{"compound": "the reactant complex of the gas-phase protolysis Al(C2H5)Cl2 + HCl → AlCl3 + C2H6", "system": "singlet", "method": "PBE0-D3(BJ)//ωB97X-D3(BJ)", "remark": "not checked against measurements", "enthalpy at 298 K relative to the separated reactants [kJ/mol]": -32.3}
{"compound": "the reactant complex of the gas-phase protolysis Ta(CH3)3Cl2 + HCl → Ta(CH3)2Cl3 + CH4", "system": "singlet", "method": "r2SCAN-D4//ωB97X-D3(BJ)", "remark": "not checked against measurements", "enthalpy at 298 K relative to the separated reactants [kJ/mol]": -11.0}
{"compound": "the reactant complex of the gas-phase oxidative addition Rh(hfac)(CO) + N2H4 → Rh(hfac)(NH2)2(CO)", "system": "singlet; hfac: hexafluoroacetylacetonate", "method": "PW6B95-D3(BJ)//ωB97X-D3(BJ)", "remark": "not checked against measurements", "enthalpy at 298 K relative to the separated reactants [kJ/mol]": -176.4}
{"compound": "exit-channel complex of the protolysis ScHBr2(g) + H2(g) → ScH2Br(g) + HBr(g)", "system": "singlet", "method": "PW6B95-D3(BJ)//ωB97X-D3(BJ)", "remark": "not checked against measurements", "enthalpy at 298 K relative to the separated reactants [kJ/mol]": 168.8}
{"compound": "the reactant complex of the gas-phase abstraction RuH2(PF3)4 + H → RuH(PF3)4 + H2", "system": "doublet", "method": "PW6B95-D3(BJ)//ωB97X-D3(BJ)", "remark": "not checked against measurements", "enthalpy at 298 K relative to the separated reactants [kJ/mol]": -1.3}
{"compound": "the product complex of the gas-phase ligand exchange MoO2(acac)2 + SiH(CH3)3 → MoH(O)2(acac) + Si(CH3)3(OC(CH3)(CHC(CH3)(O)))", "system": "singlet; acac: acetylacetonate", "method": "PBE0-D3(BJ)//ωB97X-D3(BJ)", "remark": "not checked against measurements", "enthalpy at 298 K relative to the separated reactants [kJ/mol]": 3.5}
{"compound": "the product complex of the gas-phase ligand exchange Ti(N(CH3)2)2Cl2 + Al(CH3)3 → Ti(N(CH3)2)2(CH3)Cl + Al(CH3)2Cl", "system": "singlet", "method": "ωB97M-V//ωB97X-D3(BJ)", "remark": "not checked against measurements", "enthalpy at 298 K relative to the separated reactants [kJ/mol]": -102.5}
{"compound": "the product complex of the gas-phase protolysis Nb((CH3)3CN)(N(CH3)2)3 + (CH3)3CNH2 → Nb((CH3)3CNH)((CH3)3CN)(N(CH3)2)2 + HN(CH3)2", "system": "singlet", "method": "r2SCAN-D4//ωB97X-D3(BJ)", "remark": "not checked against measurements", "enthalpy at 298 K relative to the separated reactants [kJ/mol]": -26.9}